crystal; symmetry; system; functional; electron affinity [eV]
CsH; P6₃/mmc; (101̄0) facet, 11.2 Å thick film; HSE06 hybrid DFT; 0.42